We ran r2SCAN on orthorhombic La₂Ir₂Cu (#71) and found that its highest phonon energy is 28 meV.